Calculated properties

harmonic transition-state theory on RPBE//rev-vdW-DF2 predicts that the reaction Ni(acac)2* → Ni(acac)* + acac* on Ni/Si-terminated NiSi(111) precovered with 5.2 Cl per nm² (1.54 nm² cell, acac: acetylacetonate) (remark: the layer rearranges into a higher form than its reference, and a lower one may exist; the search may have missed a lower arrangement of the layer; a lower path may have been missed; any barrier to entering the layer is left out; the saddle is mainly another motion than the bond's breaking; may be too fast, as any rise to the separated fragments isn't counted; DFT didn't follow the whole path) has a log10 of the reactive sticking coefficient at 300 °C, neglecting site blocking by the layer of -25.9.
r²SCAN+rVV10 predicts that a gain peak (mostly the O-H stretch of weakly hydrogen-bonded OH bonded to Si; the higher in wavenumber of 2 such) in the infrared difference spectrum (after less before, reacting groups only, field normal to the surface, 20 cm-1 line width) of the step O-H* + HfCp2Me2 → O-Hf(C5H5)2Me* + CH4 on α-cristobalite SiO2(101) with 4.9 single silanols per nm² (1.6 nm² cell) (remark: such values missed their lab check in r2SCAN+rVV10; the product may have lower forms) has a harmonic wavenumber of 3727 cm⁻¹.